ωB97M-V/SMD//B3LYP-D4 predicts that the edge-site SiHF-Si bond of a Si10 cluster model of H-terminated Si(100), oxidized in water by a H$_2$O$_2$ + NH$_3$ mixture (microsolvated by 3 additional waters, 1 M etchant with its components preassociated, oxidation via a stepwise route) (remark: this method missed its lab check) has a G$_{rel}$ of the reactant complex (RC) at 25 °C, with the infinitely separated reactants set to zero of 21.2 kJ mol⁻¹, a Gibbs free energy of the intermediate (adduct) relative to the separated reactants at 25 °C of -2.6 kJ mol⁻¹, a Gibbs free energy change from the separate reactants to transition state 2 (Si–O bond formation, Si–Si and O–O bond rupture, H transfer) at 25 °C of 23.0 kJ mol⁻¹ and a product-complex free energy at 25 °C, referenced to the free reactants of -505.2 kJ mol⁻¹.
LC-ωPBE-D3(BJ)/SMD//B3LYP-D4 gives the reaction of the SiGe oxide model cluster Ge(OH)F$_2$-OSiH$_3$ with HF and H$_3$O⁺ in water that breaks the Ge–O bond (3 additional explicit water molecules, 1 M preassociated etchant, associative pathway) (remark: this method missed its lab check) a G$_{rel}$ of the reactant complex (RC) at 25 °C, with the infinitely separated reactants set to zero of 29.4 kJ mol⁻¹, a ΔG of the first intermediate (adduct) vs. separated reactants at 25 °C of 12.8 kJ mol⁻¹, a ΔG$_{TS2}$ (Ge-O bond forming + H transfer, T = 25 °C, relative to the free reactants) of 31.2 kJ mol⁻¹, a relative Gibbs energy of the adduct INT2 (25 °C, separated reactants as zero) of -5.7 kJ mol⁻¹, a Gibbs energy ΔG at 25 °C of the third intermediate (an adduct) referenced to infinitely separated reactants of 2.4 kJ mol⁻¹ and a Gibbs free energy of the fourth transition state (Ge-O bond cleavage) relative to the separated reactants at 25 °C of 36.1 kJ mol⁻¹.
r2SCAN-D4/SMD//B3LYP-D4 predicts that the aqueous cleavage of the Zn-O bond of Zn(OH)(H2O)2-OIn(OH)2(H2O) (a cluster model of an oxide of In, Ga, Zn or Sn, such as IGZO or ITO) by H2O2 (keeping its O-O bond) (3 further explicit waters, etchant at 1 mol/L, a path on which the metal first binds the new group) (remark: this method missed its lab check; includes the metal's uptake of water; the metal may hold too few waters; forms with a further bridge, which can be much lower, were left out) has a G$_{rel}$ of the reactant complex (RC) at 25 °C, with the infinitely separated reactants set to zero of -27.3 kJ mol⁻¹, a Gibbs energy of activation Δ‡G for TS1 measured from the isolated reactants (formation of the Zn-O bond, 25 °C) of -14.1 kJ mol⁻¹, a G$_{rel}$ of the 1st intermediate (intact bond, new metal-bound group other than H2O, T = 25 °C, referenced to separated reactants) of -23.7 kJ mol⁻¹, a ΔG of TS2 vs. separated reactants (H transfer, 25 °C) of -25.6 kJ mol⁻¹, a relative Gibbs energy ΔG of INT2 (bond uncleaved, incoming non-water group bound to the metal, 25 °C, separated reactants as zero) of -22.7 kJ mol⁻¹ and a free energy of the third transition state (Zn-O bond breaking) with respect to the isolated reactants at 25 °C of 3.9 kJ mol⁻¹.
r2SCAN-D4/SMD//B3LYP-D4 predicts that NH$_2$O⁻-induced Si–Si cleavage of SiH$_2$F-SiH$_3$ in water (cluster model for Si) (explicit solvation by 3 further H2O, 1 mol dm⁻³ etchant, by an associative mechanism) (remark: this method missed its lab check) has a G$_{rel}$ of the reactant complex (RC) at 25 °C, with the infinitely separated reactants set to zero of 21.5 kJ mol⁻¹, a ΔG of the first intermediate (adduct) vs. separated reactants at 25 °C of -18.3 kJ mol⁻¹, a relative free energy of TS2 at 25 °C (Si-O bond formation, separated reactants taken as zero) of 12.5 kJ mol⁻¹, a relative Gibbs energy of the adduct INT2 (25 °C, separated reactants as zero) of 2.9 kJ mol⁻¹, a ΔG$_{TS3}$ relative to the separated reactants, Si-Si cleavage, 25 °C of 16.4 kJ mol⁻¹ and a free energy of the third intermediate, with the bond cleaved and a new group attached to the centre, with respect to the isolated reactants at 25 °C of -24.6 kJ mol⁻¹.
LC-ωPBE-D3(BJ)/SMD//B3LYP-D4 gives the aqueous cleavage of the Si-Si bond of SiH2-SiH2 in the ring SiH2(SiH2)4 (a cluster model of amorphous silicon) by HF (3 extra explicit H2O, [etchant] = 1 M, direct route, no adduct) (remark: this method missed its lab check) a G$_{rel}$ of the reactant complex (RC) at 25 °C, with the infinitely separated reactants set to zero of 25.9 kJ mol⁻¹, a Gibbs energy of activation Δ‡G at 25 °C referenced to the separated reactants (Si–F bond making, Si–Si bond breaking, 4 hydrogen transfers) of 118.1 kJ mol⁻¹ and a product-complex free energy at 25 °C, referenced to the free reactants of -46.1 kJ mol⁻¹.
PBE0-D3(BJ)/SMD//B3LYP-D4 gives aqueous acid attack by H$_3$O⁺ on cluster-modeled Ta$_2$O$_5$ (TaO(OH)$_2$-OTaO(OH)$_2$) with hydrolytic Ta-O bond rupture (extra explicit H2O: 4, etchant: 1 mol/L, reaction type: hydrolysis) (remark: this method missed its lab check; includes the metal's uptake of water; the metal may hold too few waters; forms with a further bridge, which can be much lower, were left out) a G$_{rel}$ of the reactant complex (RC) at 25 °C, with the infinitely separated reactants set to zero of -87.9 kJ mol⁻¹, a Gibbs free energy of activation for Ta–O bond cleavage at 25 °C relative to the separated reactants of -29.4 kJ mol⁻¹ and a product-complex free energy at 25 °C, referenced to the free reactants of -49.8 kJ mol⁻¹.
ωB97M-V/C-PCM//B3LYP-D4 predicts that the aqueous oxidation of the Si-Si bond of Si(OH)3-SiH2CH3 (a cluster model of carbon-doped silicon) by H2O2 (3 further explicit waters, etchant at 1 mol/L, multistep oxidation) (remark: this method missed its lab check) has a G$_{rel}$ of the reactant complex (RC) at 25 °C, with the infinitely separated reactants set to zero of 19.0 kJ mol⁻¹, a free energy of TS1 with respect to the isolated reactants at 25 °C (Si–O formation with 3 H transfers) of 94.3 kJ mol⁻¹, a Gibbs free energy of the intermediate (adduct) relative to the separated reactants at 25 °C of 56.5 kJ mol⁻¹, a Gibbs free energy change from the separate reactants to transition state 2 (Si–O bond formation, Si–Si and O–O bond rupture, H transfer) at 25 °C of 101.9 kJ mol⁻¹ and a product-complex free energy at 25 °C, referenced to the free reactants of -555.4 kJ mol⁻¹.
LC-ωPBE-D3(BJ)/SMD//B3LYP-D4 gives Al-As bond breaking by HF(aq) in AlAs modeled as an AlCl2(H2O)-AsH2 cluster (3 additional explicit water molecules, 1 M etchant, direct pathway without adduct formation) (remark: this method missed its lab check; includes the metal's uptake of water; the metal may hold too few waters) a G$_{rel}$ of the reactant complex (RC) at 25 °C, with the infinitely separated reactants set to zero of -3.3 kJ mol⁻¹, a ΔG‡ of the first step (H transfer) measured from the separated reactants at 25 °C of 11.2 kJ mol⁻¹, a relative Gibbs free energy of the intermediate at 25 °C (bond not yet cleaved, nothing new on the metal centre apart from water, separated reactants = 0) of -68.6 kJ mol⁻¹, a Gibbs energy of the second transition state relative to the separated reactants (Al-F forms, Al-As breaks and 2 H transfers, 25 °C) of -4.1 kJ/mol and a product-complex free energy at 25 °C, referenced to the free reactants of -107.8 kJ mol⁻¹.
DLPNO-CCSD(T)/CBS//B3LYP-D4 plus ωB97M-V/SMD solvation gives the aqueous cleavage of the Si-O bond of SiF3-OSiH3 (a cluster model of SiO2) by HF2⁻ (2 further explicit waters, etchant at 1 mol/L, associative path) (remark: this method missed its lab check) a G$_{rel}$ of the reactant complex (RC) at 25 °C, with the infinitely separated reactants set to zero of 27.5 kJ mol⁻¹, a ΔG of the first intermediate (adduct) vs. separated reactants at 25 °C of -16.8 kJ mol⁻¹, a ΔG$_{TS2}$ (Si-F bond forming + H transfer, T = 25 °C, relative to the free reactants) of 4.4 kJ mol⁻¹, a relative Gibbs energy of the adduct INT2 (25 °C, separated reactants as zero) of 0.6 kJ mol⁻¹, a free energy at 25 °C of the third activated complex (2 hydrogen transfers) with the separated reactants taken as zero of 4.2 kJ mol⁻¹ and a Gibbs energy ΔG at 25 °C of the third intermediate (an adduct) referenced to infinitely separated reactants of -36.3 kJ mol⁻¹.
ωB97M-V/C-PCM//B3LYP-D4 predicts that the aqueous reaction between the F⁻ anion and SiF$_3$-CH$_2$CH$_2$SiH$_3$ (a cluster analogue of SiC or SiCO) that breaks the Si–C linkage (explicit solvation by 3 further H2O, 1 mol dm⁻³ etchant, by an associative mechanism) (remark: this method missed its lab check) has a G$_{rel}$ of the reactant complex (RC) at 25 °C, with the infinitely separated reactants set to zero of 36.7 kJ mol⁻¹, a Gibbs energy of the first transition state relative to the separated reactants (Si-F forms and Si-O forms, 25 °C) of 94.0 kJ/mol, a Gibbs free energy of the intermediate (adduct) relative to the separated reactants at 25 °C of 9.7 kJ mol⁻¹, a free energy of the second transition state (Si–C bond breaking and hydrogen transfer) relative to the isolated reactants at 25 °C of 113.6 kJ mol⁻¹ and a product-complex free energy at 25 °C, referenced to the free reactants of -114.2 kJ mol⁻¹.
ωB97M-V/SMD//B3LYP-D4 predicts that the cleavage of the Si-N bond in Si(NHSiH$_3$)(NH$_2$)$_2$-NH$_2$ (Si3N4 cluster model) by aqueous HF in the presence of H$_3$PO$_4$ (3 additional explicit water molecules, 1 M preassociated etchant, associative pathway) (remark: this method missed its lab check) has a G$_{rel}$ of the reactant complex (RC) at 25 °C, with the infinitely separated reactants set to zero of -14.4 kJ mol⁻¹, a Gibbs energy of activation Δ‡G for TS1 measured from the isolated reactants (formation of the Si-O bond, 25 °C) of 0.5 kJ mol⁻¹, a ΔG of the first intermediate (adduct) vs. separated reactants at 25 °C of -77.5 kJ mol⁻¹, a ΔG$_{TS2}$ (Si-F bond forming + H transfer, T = 25 °C, relative to the free reactants) of -6.6 kJ mol⁻¹, a relative Gibbs energy of the adduct INT2 (25 °C, separated reactants as zero) of -80.5 kJ mol⁻¹ and a Gibbs energy ΔG at 25 °C of the third intermediate (an adduct) referenced to infinitely separated reactants of -106.6 kJ mol⁻¹.
ωB97M-V/C-PCM//B3LYP-D4 predicts that Si-O bond cleavage in Si(OH)$_3$-OH by H$_3$PO$_4$ in aqueous solution (explicit solvation by 6 further H2O, 1 mol dm⁻³ etchant, by an associative mechanism) (remark: this method missed its lab check) has a G$_{rel}$ of the reactant complex (RC) at 25 °C, with the infinitely separated reactants set to zero of 29.9 kJ mol⁻¹, a Gibbs energy of activation Δ‡G for TS1 measured from the isolated reactants (formation of the Si-O bond, 25 °C) of 69.9 kJ mol⁻¹, a ΔG of the first intermediate (adduct) vs. separated reactants at 25 °C of 64.2 kJ mol⁻¹, a ΔG of TS2 vs. separated reactants (H transfer, 25 °C) of 67.8 kJ mol⁻¹, a relative Gibbs energy of the adduct INT2 (25 °C, separated reactants as zero) of 59.2 kJ mol⁻¹ and a free energy of the third transition state (Si-O bond breaking) with respect to the isolated reactants at 25 °C of 71.3 kJ mol⁻¹.
ωB97M-V/SMD//B3LYP-D4 predicts that the HF-mediated splitting of the Ti–O bond in the TiF$_3$-OSi(OH)$_3$ cluster model of titanium silicate in aqueous media (3 additional explicit water molecules, 1 M etchant, pathway in which the metal first binds the incoming group) (remark: this method missed its lab check; includes the metal's uptake of water; the metal may hold too few waters; forms with a further bridge, which can be much lower, were left out) has a G$_{rel}$ of the reactant complex (RC) at 25 °C, with the infinitely separated reactants set to zero of -35.8 kJ mol⁻¹, a G(TS1) − G(separated reactants) for Ti–F bond formation with H transfer at 25 °C of -4.7 kJ mol⁻¹, a G$_{rel}$ of the 1st intermediate (intact bond, new metal-bound group other than H2O, T = 25 °C, referenced to separated reactants) of -42.0 kJ mol⁻¹, a relative Gibbs energy ΔG of INT2 (bond uncleaved, incoming non-water group bound to the metal, 25 °C, separated reactants as zero) of -54.0 kJ mol⁻¹, a free energy of the third transition state (Ti-O bond breaking) with respect to the isolated reactants at 25 °C of -13.2 kJ mol⁻¹ and a product-complex free energy at 25 °C, referenced to the free reactants of -50.5 kJ mol⁻¹.
DLPNO-CCSD(T)/CBS//B3LYP-D4 plus ωB97M-V/SMD solvation gives Si–N bond cleavage in SiF$_3$-NHSiH$_3$ (silicon nitride cluster model) via acid hydrolysis with aqueous H$_3$O⁺ (A-type (associative) path, +1 explicit H2O, 1 M etchant) (remark: this method missed its lab check; with so few waters the separated reactants lie too high, so the etchant seems too reactive) a G$_{rel}$ of the reactant complex (RC) at 25 °C, with the infinitely separated reactants set to zero of 34.2 kJ mol⁻¹, a Gibbs energy of activation Δ‡G for TS1 measured from the isolated reactants (formation of the Si-O bond, 25 °C) of 51.8 kJ mol⁻¹, a ΔG of the first intermediate (adduct) vs. separated reactants at 25 °C of 8.3 kJ mol⁻¹, a ΔG of TS2 vs. separated reactants (H transfer, 25 °C) of 34.6 kJ mol⁻¹, a relative Gibbs energy of the adduct INT2 (25 °C, separated reactants as zero) of 15.5 kJ mol⁻¹ and a relative Gibbs energy of transition state 3 (Si-N cleavage and 2 H transfers, separated reactants = 0, 25 °C) of 40.2 kJ mol⁻¹.
PBE0-D3(BJ)/SMD//B3LYP-D4 predicts that aqueous-phase Hf–N bond scission by F⁻ in the model cluster Hf(OH)$_3$-NH$_2$ for the oxidised surface of hafnium nitride (3 additional explicit water molecules, 1 M etchant, pathway in which the metal first binds the incoming group) (remark: this method missed its lab check; includes the metal's uptake of water; the metal may hold too few waters) has a G$_{rel}$ of the reactant complex (RC) at 25 °C, with the infinitely separated reactants set to zero of -84.3 kJ mol⁻¹, a Gibbs energy of activation Δ‡G for TS1 measured from the isolated reactants (formation of the Hf-F bond, 25 °C) of -51.5 kJ mol⁻¹, a G(intermediate) − G(separated reactants) at 25 °C (bond intact, new non-aqua ligand on the metal) of -118.8 kJ mol⁻¹, a free energy of the second transition state (Hf–N bond breaking) relative to the isolated reactants at 25 °C of -76.8 kJ mol⁻¹ and a product-complex free energy at 25 °C, referenced to the free reactants of -102.9 kJ mol⁻¹.
LC-ωPBE-D3(BJ)/SMD//B3LYP-D4 predicts that HF$_2$⁻ cleavage of Si-C in Si(OH)$_3$-CH$_2$OH(aq), a cluster model of a low-κ film as made or after plasma (explicit solvation by 3 further H2O, 1 mol dm⁻³ etchant, by an associative mechanism) (remark: this method missed its lab check) has a G$_{rel}$ of the reactant complex (RC) at 25 °C, with the infinitely separated reactants set to zero of 14.1 kJ mol⁻¹.